First-principles data

C12H17N3O2S (space group Pc) by r²SCAN+rVV10 => hole mass (at 19° from [10−1]) 5.5 m_e, hole mass (at 10° from [101]) 12 m_e
C8H5CoKO5 (space group C2/c) by r²SCAN+rVV10 => hole mass (along c) 3.0 m_e
C11H18F3NO3 (space group P21/m) by r²SCAN+rVV10 => hole mass (along b) 3.3 m_e
LiAlB14 (space group Imma) by r²SCAN => hole mass (along b) 0.54 m_e, hole mass (along c) 1.1 m_e, hole mass (along a) 1.1 m_e